Computed values

| formula | system | method | remark | result |
|---|---|---|---|---|
| gaseous triethylindium (InEt3) | C atom (bonded to 2 H, C and In; one of 3 alike), isolated molecule | RPBE ΔSCF on r²SCAN+rVV10 geometries | its lab check passed, but lacked some of these elements | C 1s CEBE (vs. vacuum, calibrated to one measured line) 289.22 eV; C 1s XPS peak shift in binding energy, referenced to C with 4 bonded H neighbours in CH4 vapour -1.62 eV |
| clean (-111) face of ZrO2 in the monoclinic phase | C atom (bonded to H and 2 C) of intact adsorbed acetylacetone (enol), adsorption density 0.75 nm⁻² | PBEsol ΔSCF on r²SCAN+rVV10 geometries | its lab check passed, but had no case like this; at best metastable, as a reacted form is lower | C 1s binding energy (referenced to the vacuum level of the adsorbate-free surface, calibrated to one measured line) 288.79 eV |
| pristine am-InGaZnO4 surface | C atom (bonded to 2 H, C and Zn) of intact adsorbed ZnEt2, adsorption density 0.86 nm⁻² | HSE06 ΔSCF on r²SCAN+rVV10 geometries | its lab check passed, but had no case like this; one small patch, and a learned potential made the glass; at best metastable, as a reacted form is lower | C 1s binding energy (referenced to the vacuum level of the adsorbate-free surface, calibrated to one measured line) 289.31 eV |
| gaseous chlorotrimethylsilane (SiMe3Cl) | C atom (bonded to 3 H and Si; one of 3 alike), isolated molecule | RPBE ΔSCF on r²SCAN+rVV10 geometries | - | C 1s CEBE (vs. vacuum, calibrated to one measured line) 290.11 eV; C 1s XPS peak shift in binding energy, referenced to C with 4 bonded H neighbours in CH4 vapour -0.73 eV |
| dried a-SiO2 with strained, exposed Si atoms and 1.4 free OH groups per nm² | C atom (in C6H16HfN2; bonded to 3 H and N; C-N 1.47 Å) of reacted Hf(NEtMe)4 (split into C6H16HfN2 (on O and Si) and 2 × C3H8N (on Si)), adsorption density 0.69 nm⁻² | r²SCAN ΔSCF on r²SCAN+rVV10 geometries | its lab check passed, but had no case like this; one small patch, and a learned potential made the glass; the surface is metastable, as it has a lower form; other products may be lower | C 1s binding energy (referenced to the vacuum level of the adsorbate-free surface, calibrated to one measured line) 290.62 eV |
| clean (110) surface of molybdenum | C atom (in C4H10Ga; bonded to 3 H and C; C-C 1.53 Å) of reacted GaEt3 (split into C4H10Ga (on Mo) and C2H5 (on Mo)), adsorption density 0.89 nm⁻² | r²SCAN ΔSCF on r²SCAN+rVV10 geometries | its lab check passed, but had no case like this; other products may be lower; a charge-transfer final state, so the main line may lie higher | carbon 1s electron binding energy below the Fermi level after calibration against a single experimental peak 284.68 eV |
| Ru(0001), with a full layer of H in fcc hollows | C atom (in C2H3; bonded to H and C, and to 3 Ru of the surface) of reacted C2H2 (turned into C2H3 (with H from the slab, on Ru)), coverage 0.99 per nm² | RPBE ΔSCF on r²SCAN+rVV10 geometries | other products may be lower | carbon 1s electron binding energy below the Fermi level after calibration against a single experimental peak 283.97 eV |
| (0001) surface of β-Si3N4 with NH2 and NH coverages of 6.0 and 6.0 nm⁻² | C atom (in C5H5Mg; bonded to H and 2 C; one of 3 alike) of the adsorbed product of the step N-H* + MgCp2 → N-Mg(C5H5)* + CpH, adsorption density 0.67 nm⁻² | HSE06 ΔSCF on r²SCAN+rVV10 geometries | its lab check passed, but had no case like this; the product may have lower forms | C 1s binding energy (referenced to the vacuum level of the adsorbate-free surface, calibrated to one measured line) 287.67 eV |
| bare CoSi2(111) slab whose topmost trilayer is Si–Co–Si | C atom (bonded to O and W, and to 2 Si and Co of the surface) of intact adsorbed W(CO)6, adsorption density 0.91 nm⁻² | RPBE ΔSCF on r²SCAN+rVV10 geometries | its lab check passed, but had no case like this; partly dissociated, with a bond stretched by over 18%; at best metastable, as a reacted form is lower | carbon 1s electron binding energy below the Fermi level after calibration against a single experimental peak 284.63 eV |
| p(2×2) asymmetric-dimer reconstruction of clean Si(100) | C atom (bonded to H, O and 2 C) of intact adsorbed iPrOH, adsorption density 0.85 nm⁻² | HSE06 ΔSCF on r²SCAN+rVV10 geometries | less sure, as electrons probably drifted into a level that the hole pulls down | C 1s binding energy (referenced to the vacuum level of the adsorbate-free surface, calibrated to one measured line) 292.52 eV |
| clean (0001) surface of cobalt | C atom (bonded to H, O and C, and to Co of the surface) of intact adsorbed MeCHO, adsorption density 1.19 nm⁻² | PBEsol ΔSCF on r²SCAN+rVV10 geometries | - | carbon 1s electron binding energy below the Fermi level after calibration against a single experimental peak 284.97 eV |
| Ir(111), with a quarter layer of O in fcc hollows (2×2) | C atom (in C2H5; bonded to 3 H and C) of reacted AlEt3 (split into C4H10Al (on Ir and O) and C2H5 (on O)), coverage 0.98 per nm² | RPBE ΔSCF on r²SCAN+rVV10 geometries | its lab check passed, but had no case like this; other products may be lower | carbon 1s electron binding energy below the Fermi level after calibration against a single experimental peak 284.13 eV |
| clean (110) surface of tungsten | C atom (in C4F3; bonded to F and C, and to 3 W of the surface) of reacted hexafluorobutadiene (split into 3 × F (on W) and C4F3 (on W)), adsorption density 0.88 nm⁻² | r²SCAN ΔSCF on r²SCAN+rVV10 geometries | its lab check passed, but had no case like this; other products may be lower | carbon 1s electron binding energy below the Fermi level after calibration against a single experimental peak 285.67 eV |
| gaseous tetrakis(tert-butoxo)zirconium (Zr(OtBu)4) | C atom (bonded to O and 3 C; one of 4 alike), free gas-phase molecule | PBEsol ΔSCF on r²SCAN+rVV10 geometries | its lab check passed, but lacked some of these elements | C 1s CEBE (vs. vacuum, calibrated to one measured line) 291.79 eV; C 1s XPS peak shift in binding energy, referenced to C with 4 bonded H neighbours in CH4 vapour 0.95 eV |
| clean (111) surface of copper | C atom (bonded to H and 2 C; one of 4 alike) of intact adsorbed benzotriazole, adsorption density 1.14 nm⁻² | PBEsol ΔSCF on r²SCAN+rVV10 geometries | its lab check passed, but had no case like this | carbon 1s electron binding energy below the Fermi level after calibration against a single experimental peak 284.55 eV |
| OH-terminated amorphous HfO2 (6.7 OH nm⁻²) | C atom (bonded to 3 H and N; one of 2 alike) of intact adsorbed 1,3-dimethylimidazol-2-ylidene, adsorption density 0.84 nm⁻² | r²SCAN ΔSCF on r²SCAN+rVV10 geometries | its lab check passed, but had no case like this; one small patch, and a learned potential made the glass | C 1s binding energy (referenced to the vacuum level of the adsorbate-free surface, calibrated to one measured line) 290.98 eV |